Calculated properties

| crystal | symmetry | case | theory | remark | result |
|---|---|---|---|---|---|
| H<sub>2</sub>O* + Cl* → HCl* + OH* on Mo(110) (8.9 Cl/nm² precoverage) | - | periodic surface cell of 1.12 square nanometres | r2SCAN+rVV10//rev-vdW-DF2 | the same calculation in rev-vdW-DF2 missed its lab check on clean surfaces' barriers; the layer rearranges into a higher form than its reference, and a lower one may exist; it binds differently on the clean surface; the clean surface's value is doubtful | E<sub>TS</sub>(covered) − E<sub>TS</sub>(clean), both relative to the gas phase 1.24 eV |
| an O vacancy with added 2 H near the interface of amorphous Al2O3 on monolayer MoS2 | - | 1.5 Å into the amorphous Al2O3 from interface 1 | HISS | one site in one model; includes a wider rearrangement of the stack; a lower structure may be missing; the passivant doesn't stay bonded at the defect; an unsure charge correction; not checked against measurements | ΔE<sub>rxn</sub> for passivation against H<sub>2</sub> molecules at a mid-gap E<sub>F</sub> of monolayer MoS<sub>2</sub> (negative exothermic) -1.54 eV |
| Hf1 O4 Zr1 | Pc, monoclinic | defect pair of Si on the Hf site and N on the O site (SiHf–NO), polar orthorhombic phase, Hf and Zr in alternate (001) planes, charge 0, spin 1/2, on the O site with 2 Hf and 1 Zr at a mean 2.11 Å, about C1 symmetry, nucleus: N with 1 Si at 1.83 Å, 1 Hf at 2.25 Å and 1 Zr at 2.32 Å, part of the defect and with the most spin | r2SCAN on HSE06 geometries | this charge is never the stable one; in a test radical the isotropic part was over 25% off the all-electron value | ¹⁴N isotropic hyperfine coupling constant 50.9 MHz; ¹⁴N anisotropic hyperfine constant b (A∥ = a + 2b) 38.5 MHz |
| Al(CH<sub>3</sub>CH(CH<sub>2</sub>)CH<sub>3</sub>)2Cl on Al-terminated Ni<sub>2</sub>Al<sub>3</sub>(10-11) | - | - | detailed balance with unit sticking on optB88-vdW//rev-vdW-DF2 | the same calculation in rev-vdW-DF2 missed its lab check on binding energies | log10 of the desorption rate constant in s⁻¹ at 200 °C -4.0; log10 of the desorption rate constant in s⁻¹ at 300 °C -0.1; log10 of the desorption rate constant in s⁻¹ at 400 °C 2.6 |
| Al1 Rh1 | Pm-3m, cubic | Ga diffusion via vacancies, replacing rhodium, with a rhodium-site vacancy as its partner | optB86b-vdW on r2SCAN geometries | not checked against measurements; an upper bound; activation energies built on it missed their lab check | migration barrier in all three dimensions 3.23 eV; highest saddle-point energy for solute jumps, relative to the most stable solute–vacancy pair 0.93 eV |
| the reaction Al(acac)(CH3)* → Al(acac)* + CH3* on Al-terminated NiAl(100) | - | acac: acetylacetonate | RPBE//rev-vdW-DF2 | - | transition-state energy relative to the adsorbed reactant 1.16 eV |
| InGaZnO<sub>4</sub> (amorphous) | - | Zn atom (bonded to 4 O; 3.35 Å from the defect) at interstitial H (charge +1; as a hydroxyl; nearest metals In at 2.5 Å, Zn at 2.5 Å, Zn at 2.5 Å, Ga at 2.8 Å and Zn at 3.1 Å) | LAK on r2SCAN geometries | such values missed their lab check; a learned potential made the glass | electric quadrupole interaction constant C_Q(⁶⁷Zn) -29.7 MHz |
| α-cristobalite SiO2(101) with 4.9 single silanols per nm² | - | reaction O-Sb(OEt)2* → O-Sb(OH)(OEt)* + CH2=CH2 (alkene elimination; following O-H* + Sb(OEt)3 → O-Sb(OEt)2* + EtOH; the grafted Sb is bonded to one O of the surface), 1.63 nm² cell | r2SCAN+rVV10 | - | shorter of the two new O-H bond distances in the product 0.96 angstrom; bond length d_O–H in the reaction product (longer of two new bonds) 0.97 angstrom |
| Mo1 Si2 | I4/mmm, tetragonal | free-standing (101) slab, 1.19 nm thick,, 12 atomic layers, Si termination top and bottom, bulk-truncated d<sub>12</sub>(Si–Mo) = 0.99 Å, ordered H adatoms (7.4 nm⁻²) on the top face only, 300 K, I ∥ [1-1-1] | PBEsol on rescaled r2SCAN geometries | not checked against measurements | Sharvin conductance per unit width 4.54 G₀/nm; ballistic conductance normalised to cross-sectional area 0.298 ×10¹⁵ S/m²; (G<sub>bal</sub>/A)/(G<sub>bal</sub>/A)_bulk 1.91; fraction of bulk conductivity at the same constant scattering time 1.03; ballistic conductance normalized to the clean-film value in the same crystallographic direction 0.718 |
| interstitial O near the Al<sub>2</sub>SiO<sub>5</sub>/GaN(0001) interface | - | 5.4 Å into the GaN from interface 2, the N face, (000-1), of GaN against Al2SiO5, bonded to 4 Ga at charge +2, bonded to 3 Ga at charge -2 | r2SCAN | one site in one model; includes a wider rearrangement of the stack; the defect moves or rebonds away from this site; the same calculation in HSE06 missed its lab check | Fermi level position above the GaN VBM where the stable charge state changes between +2 and +1 0.97 eV; Fermi level position above the GaN VBM where the stable charge state changes between +1 and 0 1.08 eV |
| amorphous phase of Zn<sub>2</sub>SiO<sub>4</sub> | - | reaction Zn-O + HF → Zn-F + H-O of one molecule with one Zn-O bond, for one 2.05 Å Zn–O linkage taken as typical, its attacked Zn having 4 bonds to O and its outgoing O having 1 to Si and 2 to Zn, at 104° and 116° to the linkage | r2SCAN+rVV10 | a learned potential made the glass | ZPE(pre-reaction complex) − ZPE(free molecule) − ZPE(empty glass) 0.08 eV |
| am-HfO<sub>2</sub> with a surface OH concentration of 6.7 per nm² | - | C atom (bonded to 3 H and Si; one of 3 alike) of intact adsorbed SiMe3F, adsorption density 0.84 nm⁻² | PBEsol ΔSCF on r2SCAN+rVV10 geometries | not checked against measurements; one small patch, and a learned potential made the glass | core-level C 1s binding-energy shift (relative to C bonded to 3 H and Si in gaseous SiMe3F) -0.92 eV |
| gaseous YMe2 | - | name: dimethylyttrium | binary-encounter-Bethe (BEB) theory on G0W0 levels//ωB97X-D3(BJ) | not checked against measurements | total electron ionization (EI) cross-section maximum 13.4 Å²; electron energy at which the ionization cross section peaks 60 eV |
| F-modified Al(100) (9.4 F nm⁻² added to the bare surface) | - | recoil ejection of F from the surface, 1.27 nm² slab at 0 K, outermost F launched along the outward normal, 1 bond to substrate Al | r2SCAN | - | F–Al distance (bond to the surface, before recoil) 1.64 angstrom; Bader charge on the kicked F atom before the kick -0.83 e; mean partial charge from Bader analysis on the aluminum attached to it before momentum transfer 2.54 e |
| HfF4(100) with one added HfF4 unit | - | reaction HfH3* + F* + SiH4(g) → HfH4* + SiH3F(g) at the added Hf atom (originally bonded to 6 F), 1.52 nm² cell | rev-vdW-DF2//r2SCAN+rVV10 | not checked against measurements | energy change on ligand uptake 0.10 eV |
| NbAl3 | I4/mmm | Cu migration by the vacancy mechanism, on Al's site, paired with a vacancy of Al | r2SCAN | not checked against measurements | E<sub>b</sub>(solute–vacancy), with E<sub>b</sub> > 0 for attraction -0.16 eV |